Calculated properties

- Pd12Cu6Se (space group R-3): DFT (r2SCAN) mean Bader basin volume (Pd) 15.2 Å³, mean Bader basin volume (Cu) 11.4 Å³, mean Bader basin volume (Se) 16.0 Å³
- K₆Pb₂O₅ (space group P1̄): DFT (r2SCAN) mean Bader basin volume (K) 21.8 Å³, mean Bader basin volume (Pb) 35.6 Å³, mean Bader basin volume (O) 18.5 Å³
- Mn₆AlSi (space group P4/mmm): DFT (r2SCAN) mean Bader basin volume (Mn) 12.7 Å³, mean Bader basin volume (Al) 10.0 Å³, mean Bader basin volume (Si) 15.2 Å³
- Rb₂TlUCl₈ (space group P2/m): r2SCAN+U mean Bader basin volume (Rb) 29.2 Å³, mean Bader basin volume (Tl) 35.8 Å³, mean Bader basin volume (U) 17.4 Å³, mean Bader basin volume (Cl) 36.3 Å³
- CaCoIrAs₂ (space group I4̄m2): DFT (r2SCAN) mean Bader basin volume (Ca) 13.5 Å³, mean Bader basin volume (Co) 13.1 Å³, mean Bader basin volume (Ir) 21.5 Å³, mean Bader basin volume (As) 20.1 Å³
- Sc₄IrZn₂Ga (space group R3̄m): DFT (r2SCAN) mean Bader basin volume (Sc) 11.3 Å³, mean Bader basin volume (Ir) 30.4 Å³, mean Bader basin volume (Zn) 20.7 Å³, mean Bader basin volume (Ga) 26.1 Å³
- NpCoGe (space group P1̄): DFT (r2SCAN) mean Bader basin volume (Np) 23.0 Å³, mean Bader basin volume (Co) 13.0 Å³, mean Bader basin volume (Ge) 20.8 Å³
- NiThI (space group C2/m): r2SCAN+rVV10 mean Bader basin volume (Ni) 17.1 Å³, mean Bader basin volume (Th) 24.1 Å³, mean Bader basin volume (I) 44.4 Å³
- ScPa₃N₆ (space group Cmc2₁): DFT (r2SCAN) mean Bader basin volume (Sc) 9.8 Å³, mean Bader basin volume (Pa) 16.4 Å³, mean Bader basin volume (N) 13.9 Å³
- KHSiO₃ (space group Cmce): DFT (r2SCAN) mean Bader basin volume (K) 19.8 Å³, mean Bader basin volume (H) 1.2 Å³, mean Bader basin volume (Si) 2.8 Å³, mean Bader basin volume (O) 17.9 Å³
- V4Mo3Pd (space group P4/mmm): DFT (r2SCAN) mean Bader basin volume (V) 10.6 Å³, mean Bader basin volume (Mo) 17.6 Å³, mean Bader basin volume (Pd) 18.8 Å³
- Sc(SeO₃)Br (space group Pnma): DFT (r2SCAN) mean Bader basin volume (Sc) 8.9 Å³, mean Bader basin volume (Se) 15.1 Å³, mean Bader basin volume (Br) 34.8 Å³, mean Bader basin volume (O) 14.5 Å³
- C₂₄H₃₂N₂O₄ (space group P1̄): r2SCAN+rVV10 mean Bader basin volume (C) 9.1 Å³, mean Bader basin volume (H) 6.5 Å³, mean Bader basin volume (O) 14.4 Å³, mean Bader basin volume (N) 15.0 Å³
- FrCuNpTe₃ (space group Cmcm): r2SCAN+rVV10 mean Bader basin volume (Fr) 43.1 Å³, mean Bader basin volume (Cu) 16.5 Å³, mean Bader basin volume (Np) 21.8 Å³, mean Bader basin volume (Te) 43.7 Å³
- La6InBi (space group P4/mmm): DFT (r2SCAN) mean Bader basin volume (La) 29.7 Å³, mean Bader basin volume (In) 41.1 Å³, mean Bader basin volume (Bi) 42.7 Å³
- HfTiCu₂ (space group Pmmn): DFT (r2SCAN) mean Bader basin volume (Hf) 15.1 Å³, mean Bader basin volume (Ti) 11.8 Å³, mean Bader basin volume (Cu) 17.6 Å³